Simulation summary

| Formula | Symmetry | Case | Functional | Remark | Result |
|---|---|---|---|---|---|
| Sn<sub>5</sub>Au<sub>6</sub>Pr<sub>3</sub> | Pmmn | Mössbauer hyperfine parameters of 119Sn | DFT-r2SCAN | - | mean IS (vs. CaSnO<sub>3</sub> or SnO<sub>2</sub>) 1.90 mm/s |
| Al<sub>8</sub>Fe<sub>4</sub>Eu | I4/mmm | - | DFT-r2SCAN | - | Im ε<sub>inter</sub> at ħω = 3 eV 16; Im ε<sub>inter</sub> at ħω = 5 eV 12 |
| MgCoRhSn | F-43m | - | DFT-r2SCAN | metallic, and in good metals electrons carry most of the heat | ratio of bulk modulus to shear modulus 1.89; longitudinal sound velocity 5.22 km s⁻¹; transverse speed of sound 2.91 km s⁻¹; v<sub>m</sub> 3.24 km s⁻¹; Debye temperature (Θ<sub>D</sub>) 390 K; κ<sub>min</sub> 1.0 W/(m·K) |
| C<sub>2</sub>H<sub>14</sub>N<sub>6</sub>O<sub>6</sub>P<sub>2</sub>Zn | Fdd2 | - | r2SCAN+rVV10 | - | incompressibility 31 GPa |
| TaV2Ga2 | P4/mbm | - | DFT-r2SCAN | - | Im ε<sub>inter</sub> at ħω = 0.5 eV 45; Im ε<sub>inter</sub> at ħω = 0.75 eV 40; Im ε<sub>inter</sub> at ħω = 1 eV 34; Im ε<sub>inter</sub> at ħω = 1.25 eV 28; Im ε<sub>inter</sub> at ħω = 1.5 eV 26; Im ε<sub>inter</sub> at ħω = 2 eV 22 |
| Sr2TmNbO6 | Imm2 | - | DFT-r2SCAN | 4f levels left out | bandgap pressure coefficient α<sub>P</sub> 12.7 meV/GPa; calculated hydrostatic deformation potential of the gap (dE_g/dlnV) -1.85 eV; calculated dE_g^dir/d ln V -1.85 eV; bulk modulus (K) 145 GPa |
| Zr<sub>6</sub>SiTe<sub>2</sub> | P-62m | - | DFT-r2SCAN | - | zirconium 4d density of states at the Fermi energy per eV per zirconium atom 0.97; silicon 3p density of states at the Fermi energy per eV per silicon atom 0.14; tellurium 5s density of states at the Fermi energy per eV per tellurium atom 0.011; tellurium 5p density of states at the Fermi energy per eV per tellurium atom 0.075 |
| BaRhS<sub>2</sub>O<sub>8</sub> | P-1 | - | DFT-r2SCAN | - | average spin moment per Rh atom including induced moments 1 μB |
| TlScS2 | P63/mmc | - | DFT-r2SCAN | - | Tl 6s electron count per atom (filled states) 1.8; barycentre of the filled part of the Tl 6s band referenced to the valence band edge E<sub>v</sub> -4.93 eV; Tl 6p electron count per atom (filled states) 0.9; Sc 3d electron count per atom (filled states) 1.6; S 3p electron count per atom (filled states) 4.8; barycentre of the filled part of the S 3p band referenced to the valence band edge E<sub>v</sub> -2.78 eV |
| Nb6GaSb | Pm-3 | 121Sb Mössbauer spectrum | DFT-r2SCAN | - | Sb isomer shift δ (vs. InSb) 3.24 mm/s; eQV_zz(Sb) 0.00 mm/s |
| cubic LaCoO3 | Pm-3m | - | r2SCAN+U | - | EFG V<sub>zz</sub> (La) 0.00 ×10²¹ V/m²; EFG V<sub>zz</sub> (Co) 0.00 ×10²¹ V/m²; EFG V<sub>zz</sub> (O) 11.0 ×10²¹ V/m²; asymmetry parameter η of the O EFG tensor 0.00; magnitude of the O quadrupole coupling constant 6.79 MHz; O NQR frequency ν<sub>NQR</sub> (highest line) 2.04 MHz |
| Pd<sub>8</sub>BaAs<sub>4</sub> | I4/m | - | DFT-r2SCAN | - | (ρλ)_max (worst transport axis) 22.9 ×10⁻¹⁶ Ω m² |
| AgNa<sub>2</sub>Br<sub>3</sub> | Immm | - | r2SCAN+rVV10 | - | V/N 25 Å³/atom |
| Na3Sc3CrSe8 | R-3m | - | DFT-r2SCAN | - | Sc 3d electron count per atom (filled states) 1.6; Cr 3d electron count per atom (filled states) 4.7; chromium 3d band centre (filled states only, Fermi level at zero) -1.59 eV; Se 4p electron count per atom (filled states) 4.8; selenium 4p band centre (filled states only, Fermi level at zero) -1.95 eV |
| Ce2MnO2S2 | C2/m | - | DFT-r2SCAN | - | calculated smallest direct band-gap energy E<sub>g</sub>,dir 0.64 eV |
| OsTaZr | Imma | - | DFT-r2SCAN | - | mean imaginary dielectric constant ε₂ due to interband transitions at wavelengths of 800 to 2500 nm 36 |
| Cu<sub>2</sub>BaBSe<sub>4</sub> | I-42m | - | DFT-r2SCAN | - | selenium 4p band centre (filled states only, Fermi level at zero) -2.94 eV |
| AgSb<sub>5</sub> | Cmmm | - | r2SCAN+rVV10 | - | calculated bandgap energy 0.0 eV |
| FeBaF<sub>6</sub> | R-3m | - | r2SCAN+U | - | density of electronic states at ε<sub>F</sub> 0.52 per eV per atom |
| VScP | P4/nmm | - | DFT-r2SCAN | - | EFG V<sub>zz</sub> (Sc) -1.63 ×10²¹ V/m²; asymmetry parameter η of the Sc EFG tensor 0.00; magnitude of the Sc quadrupole coupling constant 8.66 MHz; Sc NQR frequency ν<sub>NQR</sub> (highest line) 1.86 MHz; EFG V<sub>zz</sub> (V) 1.55 ×10²¹ V/m²; asymmetry parameter η of the V EFG tensor 0.00 |
| CoCuCl<sub>3</sub> | C2/m | - | r2SCAN+U+rVV10 shifted to the HSE06 gap | - | E<sub>onset</sub> (direct absorption, α = 1/μm) 2.77 eV; calculated optical absorption onset relative to E<sub>g</sub> 0.10 eV; E<sub>onset</sub> (direct absorption, α = 10/μm) 3.17 eV; direct contribution to the absorption coefficient at 589 nm 0.00 per μm; η<sub>max</sub> of an ideal 0.5 μm thick solar cell (direct transitions only) 6.9 % |
| AuMnLaGe<sub>2</sub> | I-4m2 | - | DFT-r2SCAN | - | La 5d electron count per atom (filled states) 2.2; lanthanum 5d band centre (filled states only, Fermi level at zero) -2.85 eV; La 4f electron count per atom (filled states) 0.2; lanthanum 4f band centre (filled states only, Fermi level at zero) -1.90 eV; Mn 3d electron count per atom (filled states) 5.5; manganese 3d band centre (filled states only, Fermi level at zero) -3.42 eV |
| SnIrO4 | Cmmm | - | DFT-r2SCAN | - | tin 5s density of states at the Fermi energy per eV per tin atom 0.006; tin 5p density of states at the Fermi energy per eV per tin atom 0.009; iridium 5d density of states at the Fermi energy per eV per iridium atom 0.50; oxygen 2p density of states at the Fermi energy per eV per oxygen atom 0.075 |
| AuAlCr4S8 | F-43m | - | DFT-r2SCAN | - | mean-field ordering temperature 246 K; Weiss constant θ 210 K; magnon bandwidth 59 meV; largest spin-wave velocity 2.4 km s⁻¹ |
| simple cubic arsenic | - | - | DFT-r2SCAN | - | real part of the relative permittivity at 633 nm -56; ε<sub>2</sub> at 633 nm 16 |
| Zn<sub>4</sub>CsSbO<sub>7</sub> | P6<sub>3</sub>mc | - | r2SCAN shifted to the HSE06 gap | - | ordinary index n<sub>o</sub> at 589 nm (E ⊥ c) 2.03; refractive index at 589 nm for light polarized along c 2.05 |
| Rh<sub>6</sub>MnCr | P4/mmm | - | DFT-r2SCAN | - | logarithmic volume derivative of the magnetic moment 1.09; bulk modulus (K) 227 GPa |
| PaNaCl<sub>5</sub> | C2/c | - | r2SCAN+rVV10 | - | average QTAIM charge of Na 0.90 e; average QTAIM charge of Pa 2.50 e; average QTAIM charge of Cl -0.68 e |
| CrPSe<sub>2</sub>S<sub>2</sub> | C2/m | - | r2SCAN+rVV10 | - | V/N 22 Å³/atom |
| Ga<sub>3</sub>PdCa<sub>3</sub> | C2/m | - | DFT-r2SCAN | - | spectral width of the indefinite-permittivity range 0.00 eV; mean imaginary dielectric constant ε₂ due to interband transitions at wavelengths of 800 to 2500 nm 33 |
| Ca2TiSiO6 | Fm-3m | - | DFT-r2SCAN | - | average QTAIM charge of Ca 1.62 e; average QTAIM charge of Ti 2.34 e; average QTAIM charge of Si 3.35 e; average QTAIM charge of O -1.49 e |
| V<sub>2</sub>TiCrO<sub>6</sub> | R3 | - | r2SCAN+U | - | incompressibility 217 GPa |